First-principles data

* PtCoAl in I4mm, (100) surface, 6.9 Å film: LDA magnetic moment 0.4 μB/atom
* FePd in R-3m, (11-20) surface, 9.5 Å film: LDA magnetic moment 1.6 μB/atom
* CsMn2P2 in I4/mmm, (101) surface, 3.6 Å film: revPBE magnetic moment 1.3 μB/atom
* Cs₂CoNiCl₆ in P3̄m1, no. 164: GGA-PBE magnetic moment 0.5 μB/atom
* MgZn3O4, (010) film, about 8 Å thick ({110} on the underlying tetragonal axes), with Cu for the outermost Zn: GGA-PBE (remark: doubtful) magnetic moment 0.1 μB/atom
* MnPtSb in F-43m: LDA magnetic moment 1.3 μB/atom [experiment: saturation moment per atom = 1.38 μB (C1b, 0 K, slowly cooled from 850 C, ordered)]
* FeCo₂Ni₂ (100) in C2/m, no. 12, 10.6 Å film: GGA-PBE magnetic moment 1.5 μB/atom
* 2H-vanadium(IV) sulfide, 2D form, 1 layer: LDA magnetic moment 0.2 μB/atom
* perovskite yttrium orthochromite (001), 5.2 Å film: GGA-PBEsol (remark: not the ground state) magnetic moment 0.6 μB/atom
* MnB2 in P6/mmm: LDA (remark: not the ground state) magnetic moment 0.6 μB/atom [experiment: saturation moment per atom = 0.0833 μB (AlB2 type, bulk magnetic measurements)]
* Mn3Co3AsSbP in P-6: LDA magnetic moment 1.0 μB/atom
* Fe (elemental iron) in Fm3̄m, no. 225, (111) face, 7.9 Å film: GGA-PBE magnetic moment 0.4 μB/atom
* YCo₃Ni₂ in Cmmm, no. 65: GGA-PBEsol magnetic moment 0.8 μB/atom
* FeCoNi (100) in I4mm, no. 107, 3.7 Å film: GGA-PBEsol magnetic moment 1.8 μB/atom
* CoC2N2S2 in C2/m, sheet, 2 layers: HSEsol magnetic moment 0.1 μB/atom
* BaMn2P2 in I4/mmm: r²SCAN magnetic moment 0.7 μB/atom
* MnFeCo2 in Imm2: GGA-PBEsol magnetic moment 2.2 μB/atom
* Co3Ir in Pm-3m: GGA-PBE magnetic moment 1.3 μB/atom
* VPtSe2Te2 in Cm, sheet, 2 layers: optB88-vdW magnetic moment 0.1 μB/atom
* Ru₃HgB in Pm3̄m, no. 221: GGA-PBE magnetic moment 0.3 μB/atom
* Sr2MnO4, (001) film, about 12 Å thick, with Pb for the outermost Sr: LDA magnetic moment 0.4 μB/atom
* Cu₂In₂HfSnO₈ in Imm2, no. 44: GGA-PBEsol magnetic moment 0.0 μB/atom
* Mn₂Fe₃ in Immm, no. 71: GGA-PBE (remark: doubtful) magnetic moment 0.4 μB/atom
* rutile MoO2 in P42/mnm, (100) surface, 7.0 Å film: GGA-PBE (remark: doubtful: the run may have ended in a false, metastable or unconverged electronic or spin state) magnetic moment 0.3 μB/atom